Computed values

At the DFT (PBEsol) level, a sheet of NbCrTe4 shows a density of states within about 0.2 eV of the Fermi energy of 0.462 states/eV per atom, an electron spin polarization in an energy window around E_F of -15.32 % and a maximum atom-resolved spin moment of 2.548 μ_B.

At the DFT (PBEsol) level, NiAs-type TiSb (space group P63/mmc) (on the lattice of PtSb) (remark: doubtful) shows a density of states within about 0.2 eV of the Fermi energy of 0.641 states/eV per atom.